Relaxed structures from a DFT study of As on Si's site at the Si core of the Frank partial of vacancy type in SiC (P63mc)

They can include metastable forms and reference structures, such as a clean host or a free molecule. Learned potentials proposed many of the starting structures, and made any amorphous part.

The defect in the dipole's cell (AsC360Si359, charge +1), relaxed in r2SCAN:
720
Lattice="15.9459 -19.0004 0.0069 16.0182 19.0004 0.1043 0 0 12.3107" pbc="T T T"
Si 19.47 -8.438 0.049
C 21.252 -8.996 0.052
Si 24.798 -8.048 0.065
C 14.194 -6.489 0.05
C 19.479 -6.548 0.072
Si 15.979 -5.931 0.069
Si 21.23 -5.872 0.077
C 16.028 -4.06 0.106
C 21.244 -4.003 0.095
C 10.709 -3.706 0.068
Si 17.788 -3.439 0.112
Si 12.547 -3.336 0.104
Si 22.967 -3.321 0.078
C 8.99 2.865 0.12
Si 21.249 3.991 0.147
C 10.689 5.605 0.117
Si 7.118 5.745 0.067
C 21.277 5.85 0.105
C 16.012 5.93 0.124
Si 12.458 6.373 0.12
Si 17.771 6.572 0.116
C 7.126 7.655 0.065
C 12.469 8.253 0.097
C 17.769 8.464 0.091
Si 10.66 8.677 0.088
Si 15.993 9.078 0.091
C 10.663 10.563 0.066
C 17.872 -1.566 0.152
C 12.692 -1.51 0.188
Si 10.98 -0.87 0.236
Si 16.13 -0.935 0.162
Si 21.342 -0.914 0.155
C 16.126 0.93 0.195
Si 14.389 1.55 0.209
Si 19.537 1.552 0.223
C 14.295 3.41 0.164
C 19.494 3.421 0.156
Si 10.735 3.745 0.155
Si 16.033 4.057 0.154
C 11.044 0.919 0.295
C 21.278 0.913 0.303
Si 9.223 1.024 0.399
Si 6.356 0.232 1.222
C 4.493 -0.356 1.344
C 25.264 0.459 1.349
C 7.998 -3.315 1.406
C 2.628 -2.901 1.443
Si 4.458 -2.304 1.417
Si 0.794 0.326 1.424
C 16.783 -16.752 1.468
C 18.618 -14.2 1.519
C 13.233 -14.038 1.499
Si 15.032 -13.488 1.512
Si 20.407 -13.519 1.547
C 15.041 -11.57 1.542
C 9.731 -11.098 1.518
Si 13.285 -10.822 1.536
C 7.945 -8.385 1.5
Si 11.513 -8.146 1.538
C 6.164 -5.673 1.476
Si 7.97 -5.222 1.462
Si 24.227 -1.096 1.55
C 30.895 -0.306 1.537
Si 27.193 0.534 1.483
C 6.349 2.286 1.479
Si 2.666 2.878 1.468
C 20.401 -11.588 1.574
Si 18.607 -10.998 1.562
C 18.597 -9.097 1.581
C 13.265 -8.931 1.554
C 23.924 -8.747 1.601
Si 16.827 -8.458 1.577
Si 22.116 -8.31 1.597
C 16.842 -6.569 1.604
C 22.116 -6.439 1.611
C 11.518 -6.264 1.556
Si 18.606 -5.94 1.615
Si 13.337 -5.832 1.592
Si 23.861 -5.717 1.605
C 18.642 -4.066 1.644
C 13.396 -3.983 1.639
C 23.84 -3.893 1.6
Si 20.387 -3.408 1.647
Si 9.816 -3.01 1.61
Si 25.484 -2.974 1.616
C 29.11 -2.933 1.568
C 27.367 2.52 1.562
Si 29.19 3.028 1.575
Si 8.039 3.307 1.632
Si 23.876 3.804 1.579
C 8.029 5.218 1.618
C 23.933 5.647 1.587
Si 25.755 6.006 1.601
Si 9.777 6.095 1.647
Si 20.415 6.51 1.643
C 9.797 7.981 1.629
Si 7.982 8.371 1.606
C 15.124 8.423 1.635
C 20.419 8.391 1.621
Si 23.995 8.726 1.608
Si 13.331 8.939 1.632
Si 18.656 9.078 1.625
C 13.32 10.841 1.608
C 18.642 10.977 1.606
Si 11.513 11.292 1.604
Si 22.202 11.418 1.602
Si 16.86 11.633 1.604
C 11.498 13.214 1.591
C 16.841 13.556 1.582
Si 13.223 14.085 1.582
Si 18.64 14.175 1.575
Si 14.979 16.757 1.555
Si 15.179 -3.418 1.651
C 15.277 -1.554 1.699
C 20.488 -1.547 1.686
Si 13.549 -0.915 1.725
Si 18.726 -0.937 1.695
Si 16.958 1.562 1.733
C 11.681 3.321 1.706
C 16.897 3.438 1.696
C 22.093 3.358 1.69
Si 13.411 3.989 1.697
Si 18.642 4.056 1.691
C 13.373 5.841 1.664
C 18.642 5.931 1.658
Si 15.126 6.536 1.659
C 9.95 -1.179 1.804
C 13.569 0.927 1.758
C 18.698 0.927 1.752
Si 11.829 1.507 1.809
Si 22.167 1.515 1.882
C 8.765 -0.068 2.047
C 7.282 -0.558 2.611
Si 24.481 1.28 2.835
Si 7.181 -2.508 2.9
Si 3.568 0.306 2.916
C 14.041 -16.692 3.003
Si 15.876 -16.097 3.013
C 15.913 -14.173 3.046
Si 12.383 -13.296 3.043
Si 8.846 -7.847 3.04
C 8.832 -5.948 3.018
Si 5.314 -4.946 3.007
C 5.345 -3.002 2.967
C 1.719 -0.324 2.953
C 28.061 -0.27 3.04
C 3.587 2.238 2.998
Si 5.405 2.908 3.026
Si 17.713 -13.556 3.062
C 17.717 -11.637 3.093
C 12.383 -11.384 3.07
Si 15.942 -10.97 3.087
Si 21.263 -10.887 3.122
Si 10.637 -10.567 3.06
C 15.934 -9.074 3.109
C 21.251 -8.997 3.13
C 10.599 -8.677 3.07
Si 14.177 -8.366 3.101
Si 19.471 -8.437 3.127
Si 24.798 -8.045 3.142
C 14.194 -6.488 3.128
C 19.479 -6.548 3.15
C 24.799 -6.17 3.139
Si 15.979 -5.931 3.147
Si 10.66 -5.57 3.095
Si 26.521 -5.274 3.138
C 10.708 -3.706 3.145
Si 22.983 -3.319 3.142
C 26.494 -3.34 3.131
Si 28.161 -2.329 3.103
C 23.153 -1.422 3.112
Si 29.966 0.358 3.073
C 24.699 3.094 3.094
Si 26.546 3.328 3.112
C 5.383 4.872 3.079
C 26.602 5.247 3.135
Si 7.117 5.745 3.144
Si 23.075 6.332 3.139
C 7.127 7.654 3.143
C 23.077 8.205 3.145
C 10.663 10.563 3.144
C 21.304 10.848 3.143
C 15.975 10.982 3.147
Si 14.177 11.55 3.143
Si 19.539 11.588 3.141
C 14.148 13.494 3.123
C 19.528 13.508 3.119
Si 15.931 14.188 3.118
C 15.903 16.117 3.096
Si 17.73 16.752 3.084
Si 21.232 -5.87 3.154
C 16.028 -4.06 3.183
C 21.25 -4.002 3.173
Si 17.789 -3.439 3.189
Si 12.547 -3.336 3.182
C 17.872 -1.566 3.229
Si 16.13 -0.935 3.24
Si 21.354 -0.913 3.231
C 8.99 2.865 3.198
C 14.295 3.41 3.241
C 19.494 3.421 3.234
Si 10.735 3.745 3.232
Si 21.248 3.992 3.225
Si 16.033 4.057 3.232
C 10.689 5.605 3.195
C 16.012 5.93 3.202
C 21.277 5.851 3.184
Si 12.458 6.373 3.198
Si 17.771 6.572 3.193
C 12.469 8.253 3.175
C 17.769 8.464 3.168
Si 10.66 8.678 3.165
Si 21.322 8.958 3.155
Si 15.993 9.078 3.169
C 12.691 -1.51 3.265
Si 10.98 -0.87 3.314
C 16.127 0.93 3.272
Si 14.39 1.55 3.286
Si 19.538 1.552 3.301
C 11.044 0.919 3.373
C 21.277 0.915 3.381
Si 9.223 1.024 3.477
Si 6.356 0.232 4.3
C 4.493 -0.356 4.421
C 25.259 0.459 4.423
C 16.783 -16.753 4.545
Si 7.97 -5.222 4.539
C 7.998 -3.315 4.484
C 2.628 -2.901 4.521
Si 4.458 -2.304 4.494
Si 0.792 0.325 4.501
Si 2.666 2.878 4.546
C 18.618 -14.2 4.597
C 13.233 -14.038 4.577
Si 15.032 -13.488 4.59
Si 20.406 -13.519 4.625
C 15.041 -11.57 4.62
C 9.731 -11.098 4.595
Si 18.607 -10.998 4.639
Si 13.286 -10.822 4.613
C 13.265 -8.93 4.632
C 7.945 -8.385 4.578
Si 11.513 -8.146 4.616
C 11.518 -6.264 4.634
C 6.164 -5.673 4.553
C 29.109 -2.933 4.644
Si 24.227 -1.102 4.618
C 30.893 -0.306 4.614
Si 27.188 0.534 4.556
C 6.349 2.286 4.557
C 27.366 2.52 4.639
Si 14.975 16.756 4.631
C 20.401 -11.588 4.652
C 18.597 -9.097 4.659
C 23.924 -8.748 4.679
Si 16.828 -8.458 4.655
Si 22.117 -8.309 4.674
C 16.842 -6.568 4.682
C 22.117 -6.439 4.689
Si 18.606 -5.939 4.692
Si 13.337 -5.832 4.669
Si 23.862 -5.715 4.679
C 18.643 -4.065 4.721
C 13.396 -3.983 4.716
C 23.842 -3.892 4.677
Si 15.179 -3.418 4.728
Si 20.39 -3.407 4.72
Si 9.816 -3.01 4.688
Si 25.494 -2.977 4.671
Si 29.189 3.028 4.652
Si 8.039 3.307 4.71
Si 23.877 3.804 4.655
C 8.029 5.218 4.696
C 23.934 5.648 4.666
C 13.373 5.841 4.741
C 18.642 5.932 4.736
Si 25.755 6.006 4.678
Si 9.777 6.095 4.725
Si 15.126 6.536 4.736
Si 20.415 6.51 4.721
C 9.797 7.981 4.706
Si 7.982 8.371 4.684
C 15.124 8.423 4.712
C 20.419 8.392 4.699
Si 23.995 8.726 4.686
Si 13.331 8.939 4.709
Si 18.656 9.078 4.703
C 13.32 10.841 4.686
C 18.642 10.977 4.684
Si 11.512 11.294 4.68
Si 22.202 11.418 4.679
Si 16.86 11.633 4.681
C 11.496 13.213 4.667
C 16.841 13.556 4.66
Si 13.219 14.087 4.658
Si 18.64 14.174 4.653
C 15.277 -1.554 4.776
C 20.489 -1.546 4.761
Si 13.549 -0.915 4.803
Si 18.728 -0.937 4.772
C 13.569 0.927 4.835
C 18.697 0.927 4.829
Si 16.958 1.562 4.81
C 11.681 3.321 4.784
C 16.897 3.438 4.774
C 22.093 3.359 4.768
Si 13.411 3.989 4.775
Si 18.641 4.057 4.769
C 9.95 -1.179 4.882
Si 11.829 1.507 4.886
Si 22.166 1.516 4.959
C 8.765 -0.068 5.124
C 7.282 -0.558 5.689
Si 24.478 1.28 5.905
C 5.345 -3.002 6.044
Si 7.181 -2.508 5.978
C 1.719 -0.324 6.03
Si 3.568 0.306 5.993
C 14.041 -16.692 6.081
Si 15.876 -16.097 6.09
C 15.913 -14.173 6.124
Si 17.713 -13.556 6.139
Si 12.383 -13.296 6.121
C 12.383 -11.384 6.148
Si 10.637 -10.567 6.137
C 10.599 -8.677 6.148
Si 8.846 -7.847 6.117
C 8.832 -5.948 6.096
Si 5.313 -4.946 6.084
C 28.059 -0.27 6.117
Si 29.965 0.358 6.149
C 3.587 2.238 6.076
Si 5.405 2.908 6.104
C 17.716 -11.637 6.171
Si 15.942 -10.97 6.164
Si 21.263 -10.887 6.199
C 15.934 -9.075 6.186
C 21.251 -8.997 6.207
Si 14.177 -8.366 6.179
Si 19.471 -8.437 6.204
Si 24.798 -8.044 6.218
C 14.194 -6.488 6.206
C 19.479 -6.548 6.228
C 24.799 -6.169 6.218
Si 15.979 -5.931 6.224
Si 21.231 -5.87 6.229
Si 10.66 -5.57 6.173
Si 26.521 -5.273 6.21
C 10.709 -3.706 6.223
Si 22.983 -3.318 6.211
C 26.494 -3.339 6.205
Si 28.161 -2.328 6.175
C 23.152 -1.421 6.189
C 24.699 3.094 6.172
Si 26.545 3.328 6.188
C 5.383 4.872 6.157
C 26.602 5.247 6.212
Si 7.118 5.745 6.222
Si 23.075 6.332 6.216
C 7.127 7.654 6.22
C 23.078 8.205 6.223
C 17.769 8.464 6.246
Si 10.66 8.678 6.242
Si 21.322 8.958 6.233
Si 15.993 9.078 6.246
C 10.663 10.563 6.221
C 21.304 10.848 6.221
C 15.975 10.982 6.224
Si 14.177 11.55 6.22
Si 19.539 11.588 6.219
C 14.148 13.494 6.2
C 19.528 13.508 6.196
Si 15.932 14.188 6.195
C 15.903 16.118 6.172
Si 17.73 16.752 6.161
C 16.028 -4.06 6.261
C 21.249 -4.002 6.25
Si 17.789 -3.439 6.265
Si 12.547 -3.336 6.26
C 17.872 -1.566 6.305
C 12.692 -1.51 6.343
Si 16.13 -0.935 6.317
Si 21.353 -0.913 6.304
C 16.126 0.93 6.349
C 8.99 2.865 6.275
C 14.295 3.41 6.319
C 19.494 3.422 6.312
Si 10.735 3.745 6.31
Si 21.248 3.992 6.301
Si 16.032 4.057 6.309
C 10.689 5.605 6.272
C 16.012 5.93 6.279
C 21.277 5.851 6.262
Si 12.458 6.373 6.275
Si 17.771 6.572 6.271
C 12.468 8.253 6.253
Si 10.98 -0.87 6.392
Si 14.389 1.55 6.364
Si 19.537 1.552 6.377
C 11.044 0.919 6.451
C 21.276 0.915 6.458
Si 9.224 1.024 6.554
Si 6.357 0.232 7.378
C 4.493 -0.356 7.499
C 25.26 0.461 7.5
C 16.783 -16.752 7.623
C 6.164 -5.673 7.631
Si 7.97 -5.222 7.617
C 7.998 -3.315 7.561
C 2.628 -2.901 7.598
Si 4.458 -2.304 7.572
Si 0.794 0.326 7.578
Si 27.19 0.536 7.63
C 6.349 2.286 7.634
Si 2.666 2.878 7.623
C 18.618 -14.2 7.674
C 13.233 -14.038 7.655
Si 15.032 -13.488 7.667
Si 20.407 -13.519 7.703
C 15.041 -11.57 7.697
C 20.401 -11.588 7.73
C 9.731 -11.098 7.673
Si 18.607 -10.998 7.717
Si 13.285 -10.822 7.691
C 18.597 -9.097 7.736
C 13.265 -8.93 7.71
Si 16.827 -8.458 7.732
C 7.945 -8.385 7.656
Si 11.513 -8.146 7.694
C 11.518 -6.264 7.712
Si 13.337 -5.832 7.747
Si 25.484 -2.974 7.725
C 29.11 -2.933 7.719
Si 24.227 -1.094 7.687
C 30.894 -0.306 7.691
C 27.367 2.52 7.716
Si 29.19 3.028 7.728
Si 23.878 3.803 7.731
C 23.934 5.647 7.744
C 11.498 13.215 7.743
C 16.841 13.556 7.738
Si 13.222 14.086 7.735
Si 18.64 14.175 7.731
Si 14.979 16.757 7.708
C 23.924 -8.747 7.756
Si 22.116 -8.309 7.751
C 16.842 -6.569 7.76
C 22.116 -6.438 7.766
Si 18.605 -5.94 7.769
Si 23.861 -5.716 7.754
C 18.642 -4.066 7.798
C 13.397 -3.983 7.794
C 23.838 -3.891 7.754
Si 15.179 -3.418 7.805
Si 20.386 -3.408 7.794
Si 9.817 -3.01 7.765
C 20.486 -1.547 7.836
Si 18.724 -0.937 7.848
Si 8.039 3.307 7.788
C 22.094 3.358 7.845
Si 18.641 4.057 7.846
C 8.029 5.218 7.774
C 13.373 5.841 7.819
C 18.642 5.932 7.814
Si 25.755 6.005 7.756
Si 9.777 6.095 7.802
Si 15.126 6.536 7.814
Si 20.415 6.51 7.798
C 9.797 7.981 7.784
Si 7.982 8.371 7.761
C 15.124 8.423 7.79
C 20.419 8.391 7.777
Si 23.995 8.726 7.763
Si 13.331 8.939 7.787
Si 18.656 9.078 7.78
C 13.32 10.841 7.763
C 18.642 10.977 7.761
Si 11.513 11.292 7.756
Si 22.202 11.418 7.757
Si 16.86 11.633 7.759
C 15.277 -1.554 7.854
Si 13.549 -0.915 7.88
C 13.569 0.927 7.913
C 18.695 0.927 7.906
Si 16.956 1.563 7.887
C 11.681 3.321 7.861
C 16.897 3.439 7.852
Si 13.411 3.989 7.853
C 9.95 -1.179 7.96
Si 11.829 1.507 7.964
Si 22.161 1.516 8.034
C 8.765 -0.068 8.202
C 7.282 -0.557 8.766
Si 24.478 1.283 8.978
C 5.346 -3.002 9.122
Si 7.181 -2.508 9.055
C 1.719 -0.324 9.108
Si 3.569 0.307 9.071
C 14.042 -16.691 9.158
Si 15.877 -16.096 9.168
C 15.913 -14.173 9.201
Si 17.713 -13.556 9.217
Si 12.383 -13.296 9.198
C 17.716 -11.637 9.248
C 12.383 -11.384 9.225
Si 15.941 -10.97 9.242
Si 10.637 -10.567 9.215
C 10.599 -8.677 9.226
Si 8.847 -7.847 9.195
C 8.832 -5.948 9.174
Si 5.314 -4.946 9.162
C 28.063 -0.27 9.194
Si 29.971 0.361 9.226
C 3.587 2.238 9.154
Si 5.406 2.908 9.182
C 5.383 4.872 9.235
Si 17.732 16.752 9.238
Si 21.263 -10.887 9.277
C 15.934 -9.075 9.264
C 21.251 -8.996 9.285
Si 14.176 -8.366 9.256
Si 19.47 -8.437 9.282
Si 24.798 -8.048 9.295
C 14.194 -6.488 9.283
C 19.479 -6.548 9.306
C 24.799 -6.169 9.294
Si 15.979 -5.931 9.302
Si 21.23 -5.871 9.306
Si 10.66 -5.57 9.25
Si 26.524 -5.295 9.287
C 16.028 -4.06 9.339
C 21.244 -4.002 9.329
C 10.709 -3.706 9.301
Si 17.788 -3.439 9.344
Si 12.547 -3.336 9.337
Si 22.965 -3.318 9.276
C 26.506 -3.347 9.257
Si 28.186 -2.315 9.25
C 23.147 -1.423 9.265
C 24.7 3.092 9.251
Si 26.547 3.327 9.265
C 26.602 5.246 9.29
C 10.689 5.605 9.35
Si 7.117 5.745 9.3
C 21.277 5.85 9.34
Si 23.075 6.332 9.294
Si 17.771 6.572 9.349
C 7.126 7.655 9.298
C 23.077 8.205 9.301
C 12.468 8.253 9.33
C 17.769 8.464 9.324
Si 10.66 8.677 9.32
Si 21.322 8.958 9.311
Si 15.993 9.078 9.324
C 10.663 10.563 9.298
C 21.304 10.848 9.298
C 15.975 10.982 9.302
Si 14.177 11.55 9.298
Si 19.539 11.588 9.296
C 14.148 13.495 9.278
C 19.528 13.508 9.274
Si 15.932 14.188 9.273
C 15.904 16.118 9.25
C 17.872 -1.566 9.384
C 12.692 -1.51 9.421
Si 16.13 -0.935 9.395
Si 21.336 -0.914 9.38
C 16.126 0.93 9.427
Si 14.389 1.55 9.442
C 8.99 2.865 9.353
C 14.295 3.41 9.397
C 19.493 3.421 9.39
Si 10.735 3.745 9.388
Si 21.248 3.991 9.379
Si 16.032 4.057 9.387
C 16.012 5.93 9.357
Si 12.458 6.373 9.353
Si 10.98 -0.87 9.469
C 11.044 0.919 9.528
C 21.27 0.912 9.532
Si 19.533 1.553 9.454
Si 9.224 1.024 9.632
Si 6.357 0.232 10.455
C 7.998 -3.315 10.639
Si 4.459 -2.304 10.65
C 4.493 -0.356 10.577
C 25.265 0.447 10.584
C 16.784 -16.752 10.701
C 13.232 -14.04 10.732
Si 15.032 -13.488 10.745
C 7.945 -8.385 10.734
C 6.165 -5.673 10.709
Si 7.97 -5.222 10.694
C 2.628 -2.901 10.676
Si 0.795 0.326 10.656
Si 27.199 0.531 10.712
C 6.35 2.286 10.712
Si 2.667 2.879 10.701
C 18.618 -14.2 10.752
Si 20.407 -13.519 10.78
C 15.041 -11.571 10.775
C 20.401 -11.588 10.807
C 9.731 -11.099 10.751
Si 18.606 -10.998 10.794
Si 13.285 -10.822 10.769
C 18.597 -9.097 10.814
C 13.264 -8.931 10.788
C 23.924 -8.746 10.834
Si 16.827 -8.458 10.81
Si 22.116 -8.309 10.829
Si 11.513 -8.146 10.771
C 16.842 -6.569 10.837
C 22.117 -6.434 10.844
C 11.518 -6.264 10.789
Si 18.605 -5.94 10.847
Si 13.337 -5.832 10.825
Si 23.866 -5.73 10.834
C 23.809 -3.894 10.831
Si 9.817 -3.01 10.843
As 25.48 -2.905 10.826
C 29.11 -2.93 10.799
Si 24.121 -1.009 10.778
C 30.896 -0.305 10.769
C 27.365 2.515 10.794
Si 29.191 3.027 10.807
Si 23.877 3.803 10.808
C 23.933 5.646 10.821
Si 25.755 6.005 10.833
Si 7.981 8.371 10.839
Si 23.994 8.726 10.841
C 13.32 10.841 10.841
C 18.642 10.977 10.839
Si 11.513 11.29 10.835
Si 22.202 11.418 10.835
Si 16.86 11.633 10.837
C 11.496 13.215 10.822
C 16.842 13.556 10.815
Si 13.223 14.086 10.814
Si 18.641 14.175 10.808
Si 14.981 16.758 10.786
C 18.641 -4.066 10.876
C 13.397 -3.983 10.872
Si 15.179 -3.418 10.883
Si 20.384 -3.407 10.876
C 15.277 -1.554 10.932
C 20.487 -1.547 10.918
Si 18.723 -0.937 10.928
Si 8.039 3.307 10.865
C 11.681 3.321 10.939
C 16.897 3.438 10.93
C 22.095 3.354 10.922
Si 13.411 3.989 10.931
Si 18.641 4.057 10.924
C 8.029 5.219 10.851
C 13.373 5.841 10.897
C 18.642 5.932 10.891
Si 9.777 6.095 10.88
Si 15.126 6.536 10.892
Si 20.415 6.51 10.876
C 9.797 7.981 10.862
C 15.124 8.423 10.868
C 20.418 8.391 10.854
Si 13.331 8.938 10.865
Si 18.656 9.078 10.858
C 9.95 -1.179 11.037
Si 13.549 -0.915 10.958
C 13.569 0.927 10.991
C 18.696 0.927 10.985
Si 11.829 1.507 11.042
Si 16.957 1.563 10.966
Si 22.156 1.512 11.108
C 8.765 -0.068 11.28
C 7.282 -0.558 11.844
Si 7.181 -2.508 12.133
Si 3.569 0.307 12.149
Si 24.495 1.282 12.079
C 14.042 -16.691 12.236
Si 15.877 -16.096 12.245
Si 5.314 -4.946 12.24
C 5.345 -3.002 12.2
C 1.719 -0.324 12.186
C 3.587 2.238 12.231
C 15.913 -14.173 12.279
Si 17.713 -13.556 12.295
Si 12.383 -13.297 12.276
C 17.716 -11.637 12.326
C 12.383 -11.385 12.303
Si 15.941 -10.97 12.32
Si 10.637 -10.567 12.293
C 15.934 -9.075 12.342
C 10.599 -8.677 12.303
Si 14.176 -8.366 12.334
Si 8.846 -7.847 12.273
C 8.832 -5.948 12.251
Si 10.66 -5.57 12.328
Si 28.187 -2.316 12.338
C 23.152 -1.428 12.349
C 28.064 -0.271 12.274
Si 29.972 0.361 12.306
Si 5.406 2.908 12.259
C 24.697 3.093 12.325
Si 26.547 3.326 12.344
C 5.383 4.872 12.312
C 15.904 16.118 12.329
Si 17.731 16.752 12.317
Si 21.263 -10.887 12.354
C 24.8 -6.169 12.373
Si 26.525 -5.295 12.372
C 26.508 -3.347 12.388
C 26.601 5.245 12.368
Si 23.075 6.332 12.372
C 23.077 8.205 12.378
Si 21.322 8.958 12.388
C 21.304 10.848 12.376
C 15.975 10.982 12.38
Si 14.177 11.55 12.376
Si 19.539 11.588 12.374
C 14.148 13.495 12.356
C 19.528 13.508 12.352
Si 15.932 14.188 12.351
